DFT results

compound & space group & functional & maximum spin magnetic moment on a single atom [μ_B] \\
\hline
MoO2 & Pa-3 & HSEsol & 1.916 \\
USSe & Pnma & HSE06 & 1.911 \\